[derived from our DFT code (r²SCAN) and from the RPA on formation and cohesion (on PBE's orbitals)] NiBe (Pm-3m): RPA correction to E_form = 0.03 eV/atom
[derived from our DFT code (r²SCAN) and from the RPA on formation and cohesion (on PBE's orbitals)] cubic ZrC: RPA correction to E_form = -0.01 eV/atom
[derived from ABINIT (r²SCAN) and from the RPA on formation and cohesion (on PBE's orbitals)] ScTiN2 (R-3m): RPA correction to E_form = 0.15 eV/atom
[derived from our DFT code (PBEsol) and from the RPA on formation and cohesion (on PBE's orbitals)] Mg2FeH6 (Fm-3m): RPA correction to E_form = 0.10 eV/atom
[derived from our DFT code (r²SCAN) and from the RPA on formation and cohesion (on PBE's orbitals)] B2 TiRu: RPA correction to E_form = 0.06 eV/atom
[derived from our DFT code (r²SCAN) and from the RPA on formation and cohesion (on PBE's orbitals)] ZrPdH3 (Cmcm): RPA correction to E_form = 0.07 eV/atom